Calculated properties

According to DFT (PBEsol), the (010) surface of AlBN$_2$ (space group Pmc2$_1$) (20.1 Å film) has an electron affinity of 3.3 eV. According to DFT (PBE), Y$_4$Bi$_3$Sb (space group Pm$\bar{3}$m) has a density of 7.335 g/cm³, a mean distance to the nearest neighbour of 3.150 Å, a lattice constant a of 6.300 Å, a mean distance from Bi to its 6 nearest neighbours of 3.150 Å and a mean distance from Sb to its 6 nearest neighbours of 3.150 Å. At the rSCAN level, Cs$_3$KF$_4$ (space group Pm$\bar{3}$m) (remark: doubtful) shows a hole mass (harmonic mean over directions) of 1.797 m_e. According to DFT (PBEsol), the (110) surface of Li$_4$CaN$_2$ (space group I4$_1$/amd) (4.0 Å film) has a calculated band gap of 0.0 eV. At the PBEsol+D3(BJ) level, a Hg$_{\mathrm{Ga}}$ center in hexagonal GaS (6.25% Hg) (remark: doubtful) shows a net spin moment of the cell of 0.001 μB and a largest spin moment on one atom of 0.000 μB. According to HSE06@PBE, a neutral V$_{\mathrm{O}}$ center in ZrO$_2$ (space group Ccce) (under +2% of biaxial strain in the (110) plane, 24-atom cell) has a calculated widest gap near the Fermi level of 3.713 eV and a calculated gap between filled and empty levels of 1.960 eV. When undoped ZrO2 (phase not stated) is measured, the band gap is 5.8 eV. According to DFT (PBE), the (001) surface of Te (space group Pm-3m) (19.2 Å film) has a work function of 4.7 eV. In experiments on Te (A8, P3121), the work function is 4.76 eV (photoelectric). At the DFT (PBE) level, monoclinic Sc$_2$O$_3$ shows a lattice constant a of 13.37 Å, a lattice constant b of 3.209 Å and a lattice constant c of 8.040 Å. At the r2SCAN+D3(BJ)-ATM level, In5Ga3Te2Se2S4 (space group P3m1) (remark: doubtful: the cell and its end members may not have kept one structure) shows an energy of mixing from In4TeSeS2 and Ga4TeSeS2 in the P3m1 structure of 17.85 meV/atom. At the r2SCAN meta-GGA level, WGeSi (space group I4mm) shows a volume of 14 Å³/atom. At the HSE06@PBE level, the (100) surface of InGa$_2$N$_3$ (space group Cmc2$_1$) (9.9 Å film) shows a calculated band gap of 2.3 eV. At the DFT (PBEsol) level, a neutral V$_{\mathrm{O}}$ center in NaOH (space group Pbcm) (24-atom cell, from the pure elements) shows a formation energy of 3.8 eV.